crystal  symmetry  system  functional  average linear-response Hubbard U [eV]  average metal–ligand intersite Hubbard V from linear response [eV]  d-orbital contribution to the valence band maximum from PBEsol+U+V [%]
CoFeSiO4  Imma  element: Fe  PBEsol+U+V  6.99  0.76  16
KCuMnF6  Pccm  element: Mn  PBEsol+U+V  6.43  1.60  37